DFT results

## reaction Ru(CH2CHCH2)2(cod)* → Ru(CH2CHCH2)(CH2CHCH)(cod)* + H* on Ru(0001), cod: 1,5-cyclooctadiene
harmonic transition-state theory on rev-vdW-DF2 results
remark: this method missed its lab check on barriers; it probably has a faster way to split
log10 k_fwd (s⁻¹) at 200 °C: 11.8
log10 k_fwd (s⁻¹) at 300 °C: 12.0
log10 k_fwd (s⁻¹) at 400 °C: 12.2
log10 of the reverse rate coefficient in s⁻¹ per surface site at 300 °C, for unit coverages of the reacting species: -12.9
log10 of the reactive uptake coefficient per gas-surface collision at T = 300 °C: 0.0

## InGaZnO4 with an amorphous structure, O atom (bonded to 1 In, 1 Ga and 1 Zn; 2.84 Å from the defect) at an O vacancy holding one H (charge -1; as H on metal; the missing O was bonded to 2 In, 1 Ga and 1 Zn; nearest metals In at 1.6 Å, In at 2.0 Å, Zn at 2.2 Å, Ga at 3.3 Å and Ga at 3.4 Å)
LAK on r²SCAN geometries results
remark: such values missed their lab check; a learned potential made the glass; metals trap two of the electrons, and in HSE06 such forms are almost never as stable as charge +1
C_Q(¹⁷O): 3.82 MHz

## hydroxylated monoclinic-phase HfO2(-111) with 2.3 terminal OH/nm² and 2.3 bridging OH/nm², after adsorbing 3.1 HF/nm², removal of one surface atom as H2O(g), surface area of 1.31 nm² per cell
rev-vdW-DF2//r²SCAN+rVV10 results
remark: not checked against measurements; an upper bound
removal energy at the easiest site found, with any ligands taken from the surface: 1.01 eV

## wurtzite Al0.67Sc0.33N co-doped with Mg (4.17% of cation sites) and Ti (4.17% of cation sites), no applied stress, one SQS realization with cell contents Al28Sc16Ti2Mg2N48
HSE results
static relative permittivity εr normal to c at constant strain: 9.53
c-axis static dielectric constant, strain-clamped: 13.61

## pristine RuAl(110), Al atom (bonded to 3 N, and to 2 Ru and Al of the surface) of intact adsorbed Al(NMe2)3, surface coverage 1.00 nm⁻²
PBEsol ΔSCF on r²SCAN+rVV10 geometries results
remark: its lab check passed, but had no case like this; its calibration, in a metal, may not carry over
Al 2p3/2 BE (vs. EF, one-point calibration to experiment): 73.25 eV

## LaAl in Cmcm, #63, crystal structure from r²SCAN, lattice constants ordered c < b < a
r²SCAN with spin–orbit coupling results
average Fermi velocity: 4.52 ×10⁵ m/s

## In(OH)2(H2O)–PH2 + H2O (aqueous In–P cleavage assisted by NH3, InP cluster model), extra explicit H2O: 3, etchant: 1 mol/L, reaction type: hydrolysis
LC-ωPBE-D3(BJ)/SMD//B3LYP-D4 results
remark: this method missed its lab check; the metal has fewer neighbors than in many solids, so may react far more easily than its film; the metal may hold too few waters; ωB97M-V's barriers on metals are below measured ones
effective activation Gibbs energy at 25 °C (maximum rise above the lowest preceding minimum, reactants and off-path minima included): 96.3 kJ/mol
log10 of the Eyring rate constant per bond (s⁻¹) at 25 °C and 1 M etchant: -4.1

## Dy2O3 in Ia-3, C on Dy's site, on the 24d site with 6 O neighbours at a mean 2.28 Å
r²SCAN results
nearest-neighbor C-O distance (charge state -3): 1.49 Å
displacement of C from the lattice site in charge state -3: 2.24 Å

## the Σ59 (3 3 10)[1-10] symmetric tilt grain boundary in bcc Nb
r²SCAN results
remark: not checked against measurements
ideal work of cleavage of the bulk crystal on the GB planes: 5.10 J/m^2

## F at the Σ11 (113)[1-10] symmetric tilt grain boundary in bcc Mo, interstitial, 1.01 solute atoms per nm²
PBEsol + Landauer transport results
remark: the same calculation in r2SCAN missed its lab check on pure metals' clean boundaries; may not be converged
excess specific resistance relative to the clean boundary: 0.046 fΩ m²
ASR (area-specific resistance): 0.863 fΩ m²
mean electron reflection probability: 52.1 %
Landauer conductance per unit area: 0.6036 ×10¹⁵ S/m²

## a Ga dangling bond (backed by two As and one O) with added F near the interface of Al2O3 on cation-terminated In0.5Ga0.5As(001), 0.4 Å into the In0.5Ga0.5As from interface 1, the upper cation-terminated (001) face of In0.5Ga0.5As against Al2O3
r²SCAN results
remark: one site in one model; the site was built around H, so may be tight; a lower structure may be missing; not checked against measurements
energy change upon passivation, with atoms supplied by or released as F2 molecules and the Fermi energy at the center of the In0.5Ga0.5As bandgap (negative when exothermic): -4.09 eV
passivation reaction energy (negative if exothermic) from HF, releasing 1/2 H2 (Fermi level at mid-gap of In0.5Ga0.5As): -1.28 eV

## H-terminated Si(100)-(2×1) (one H per dimer atom), Cl atom (bonded to Ta; Cl-Ta 2.32 Å; one of 4 alike) of intact adsorbed TaCl5, surface coverage 0.85 nm⁻²
PBEsol ΔSCF on r²SCAN+rVV10 geometries results
remark: not checked against measurements
Cl 2p3/2 BE relative to that of Cl bound to Ta in TaCl5 vapor (2.27 Å from the adjacent heavy atom): -2.43 eV

## Me-amd overlayer on the mixed Al/Rh-terminated (110) face of RhAl, 1.77 nm² cell, Me-amd: N,N'-dimethylacetamidinate
r²SCAN+rVV10//rev-vdW-DF2 results
remark: not checked against measurements; a forced packing, past saturation
average formation energy per adsorbate at a coverage of 4.5 nm⁻², relative to gas-phase CH4, NH3 and H2: 4.71 eV

## an O vacancy with added S near the interface of amorphous HfO2 on amorphous InGa3Zn2O8, 0.7 Å into the amorphous InGa3Zn2O8 from interface 1
HSE results
remark: one site in one model; a nearby site is lower; a lower state of another sort isn't counted; a lower structure may be missing; includes a wider rearrangement of the stack; not checked against measurements
dissociation energy for release of a free S atom, defect charge q = +2 in both initial and final states: 2.73 eV
E_bind of S (isolated-atom reference, positive = stable against loss of the atom), EF at the amorphous InGa3Zn2O8 VBM: 7.56 eV
dissociation energy for release of a free S atom, EF at midgap of a-InGa3Zn2O8: 4.70 eV
binding energy Eb referenced to an isolated S atom, positive for a bound state, for the Fermi level at the conduction band minimum of amorphous InGa3Zn2O8: 3.78 eV

## gas-phase ion-pair formation e⁻ + TaCl5(PMe3) → TaCl4(PMe3)⁺ + Cl⁻ + e⁻
B2GP-PLYP-D3(BJ)//ωB97X-D3(BJ) results
remark: not checked against measurements
thermochemical threshold at 0 K: 6.63 eV

## the gas-phase dissociation PdOF → PdO + F
r²SCAN-D4//ωB97X-D3(BJ) results
remark: not checked against measurements
bond dissociation energy at 0 K: 4.24 eV

## the gas-phase ligand exchange WOCl4 + Al(N(CH3)2)3 → WO(N(CH3)2)Cl3 + Al(N(CH3)2)2Cl
transition-state theory with Eckart tunneling on PW6B95-D3(BJ)//ωB97X-D3(BJ) results
remark: not checked against measurements; in ωB97M-V at 300 °C it's limited by collisions, so only an upper bound; overstated, as the saddle lies below the reactants
log10 k at 100 °C (high-pressure limit, k in cm³ molecule⁻¹ s⁻¹): -9.7
log10 k at 200 °C (high-pressure limit, k in cm³ molecule⁻¹ s⁻¹): -9.6
log10 k at 300 °C (high-pressure limit, k in cm³ molecule⁻¹ s⁻¹): -9.6
log10 k at 400 °C (high-pressure limit, k in cm³ molecule⁻¹ s⁻¹): -9.5

## ScF3(100) at its fivefold site, reaction Sc* + 3 F* + 2 Hacac(g) → Sc vacancy + ScF(acac)2(g) + 2 HF(g) at a top Sc atom (originally bonded to 5 F), surface area of 1.62 nm² per cell
r²SCAN+rVV10 results
remark: this method missed its lab check on which materials etch; the vacancy's form may be peculiar to r2SCAN+rVV10
overall reaction energy per atom removed: 4.21 eV

## one Ta atom on free-standing monolayer 1H-WS2 with a vacancy of one W and all its six S neighbours
r²SCAN+rVV10 results
remark: not checked against measurements; the empty opening is metastable; leaving the opening costs more
trans-sheet penetration energy barrier measured from the as-landed position: 0.44 eV

## process e⁻ + GeH(CF3) → GeH⁻ + CF3 (DEA, gas phase)
CCSD(T)//ωB97X-D3(BJ) results
remark: not checked against measurements
thermochemical threshold at 0 K: 1.55 eV

## selenium–hafnium neutral-atom pair in isolation, energetically lowest electronic state obtained
scalar-relativistic r²SCAN results
relative energy E_rel of the second-lowest vs. the lowest electronic configuration found at 1.4 Å: 0.02 eV
relative energy E_rel of the second-lowest vs. the lowest electronic configuration found at 1.5 Å: 0.27 eV
relative energy E_rel of the second-lowest vs. the lowest electronic configuration found at 1.6 Å: 0.41 eV
relative energy E_rel of the second-lowest vs. the lowest electronic configuration found at 1.8 Å: 0.49 eV
relative energy E_rel of the second-lowest vs. the lowest electronic configuration found at 2 Å: 0.45 eV
relative energy E_rel of the second-lowest vs. the lowest electronic configuration found at 2.2 Å: 0.37 eV

## Langmuir–Hinshelwood reaction of NH2* with O* yielding NH* and OH* on N-terminated epsilon-TaN(10-11)
rev-vdW-DF2 results
remark: not checked against measurements
surface reaction energy ΔE, each adsorbate in its own cell: 0.46 eV

## α-quartz SiO2 in P3221, #154, palladium-for-silicon substitution (Pd_Si), charge-state-specific ground-state geometry
HSE results
remark: the spin is unsure; not checked against measurements
charge-state transition level (0/-1) referenced to the VBM: 2.70 eV
linear pressure coefficient of ε(0/-1) − E_VBM: 110 meV/GPa
linear pressure coefficient of E_CBM − ε(0/-1): -5 meV/GPa

## fragmentation pathway [CH2FCF3]⁺ → CH2FCF2 + [F]⁺ (gas phase), parent molecule: 1,1,1,2-tetrafluoroethane
ωB97M-V//ωB97X-D3(BJ) results
remark: not checked against measurements
E_diss at 0 K: 10.90 eV

## SiClI3 adsorbate on Si-terminated RhSi(011) with the MnP structure (lattice axes b < a < c)
detailed balance with unit sticking on optB88-vdW//rev-vdW-DF2 results
remark: the same calculation in rev-vdW-DF2 missed its lab check on binding energies; some starts fell apart, so it may be short-lived
desorption rate constant at 200 °C, log10(k/s⁻¹): 6.5
desorption rate constant at 300 °C, log10(k/s⁻¹): 8.2
desorption rate constant at 400 °C, log10(k/s⁻¹): 9.4

## sinoite (Si2N2O), iron-for-silicon substitution (Fe_Si), charge-state-specific ground-state geometry
r²SCAN results
remark: the supercell may bias an open shell's anisotropy; not checked against measurements
min eig(Pij), elastic dipole tensor, q = -1, EF − E_VBM = 0 (positive for expansion): 6.9 eV
intermediate principal value of the force dipole tensor (elastic dipole, positive for dilation of the crystal) in the -1 charge state, EF at the valence band top: 10.8 eV
largest principal elastic dipole component, q = -1, Fermi level referenced to and set at the VBM (positive sign for lattice dilation): 13.2 eV

## Si0.5Ge0.5(100)-2×1 capped with one Cl per dimer atom, etch step (*Ge)2GeCl2 + Cl2(g) → (*Ge)GeCl3 + *GeCl (Cl2 breaking the Ge-Ge back bond; once the site has reacted with 1 Cl2), at a site where one Ge atom starts bonded to Cl at 2.14, Cl at 2.25, Ge at 2.43, Ge at 2.53 Å, 1.22 nm² cell
transition-state theory on ωB97M-V//r²SCAN+rVV10 with a CCSD(T) cluster correction results
remark: r2SCAN+rVV10 missed its lab check on barriers; a lower path may exist; includes the strain of a crowded layer; one random arrangement of the alloy
lg(r/s⁻¹) per free surface site at 25 °C, starting from the gas at a pressure of 1 Torr: -3.5
lg(r/s⁻¹) per free surface site at 250 °C, starting from the gas at a pressure of 1 Torr: -0.9
lg(r/s⁻¹) per free surface site at 600 °C, starting from the gas at a pressure of 1 Torr: 0.6
log10 of the surface reaction rate constant in s⁻¹ at 25 °C, from the adsorbed state: 3.4
log10 of the surface reaction rate constant in s⁻¹ at 250 °C, from the adsorbed state: 6.9

## ScGe in Cmcm, #63
r²SCAN results
remark: not checked against measurements
open-sheet share of the Fermi surface area: 100 %

## amorphous In-Ga-Zn oxide (In:Ga:Zn = 1:3:2), Zn atom (bonded to 4 O at 1.86 to 2.15 Å), defect-free, quenched sample 1
LAK on r²SCAN geometries results
remark: such values missed their lab check; a learned potential made the glass; the sign means little, as η is near 1
⁶⁷Zn NMR quadrupolar coupling parameter C_Q: 24.9 MHz

## a-In-Ga-O (cation ratio In:Ga = 1:2), O atom (bonded to 3 Ga; 3.43 Å from the defect) at interstitial H (charge -1; as a hydroxyl; nearest metals Ga at 2.4 Å, In at 2.5 Å, In at 2.8 Å, Ga at 2.9 Å and Ga at 3.0 Å)
r²SCAN results
remark: not checked against measurements; a learned potential made the glass; it may ionize in a larger cell; metals trap two of the electrons, and in HSE06 such forms are almost never as stable as charge +1; without the cell's charged background, about 0.2 eV higher per unit of positive charge; with the core hole its sign may differ
O 1s binding energy shift in the initial-state approximation, relative to the O mean in the pristine film: 0.23 eV
initial-state O 1s core-level binding energy shift relative to the same atom in the defect-free structure: 0.01 eV

## amorphous In-Ga-Zn oxide (In:Ga:Zn = 4:1:1), In atom (with a share of the trapped electrons; neighbours O at 2.13, 2.14, 2.18 and 2.49 Å; nearest metal In at 2.82 Å; 5.17 Å from the defect) at interstitial H (charge -1; as a hydroxyl; nearest metals In at 2.4 Å, Zn at 2.5 Å, In at 2.5 Å, In at 2.8 Å and In at 2.9 Å)
HSE06 on r²SCAN geometries results
remark: such values missed their lab check, which had only other elements; a learned potential made the glass; metals trap two of the electrons, and in HSE06 such forms are almost never as stable as charge +1; includes a lasting rearrangement of the glass; the sign means little, as η is near 1
QCC C_Q for In-115: -221 MHz
η (EFG): 0.93

## V_O–H complex near the a-SiO2/a-InGaZnO4 interface, model 2, in the amorphous SiO2, 1.7 Å away from interface 1
r²SCAN results
remark: one site in one model; the passivant doesn't stay bonded at the defect; includes a wider rearrangement of the stack; an unsure charge correction; not checked against measurements
binding energy Eb referenced to an isolated H atom, positive for a bound state, for the Fermi level at the conduction band minimum of amorphous InGaZnO4: 3.56 eV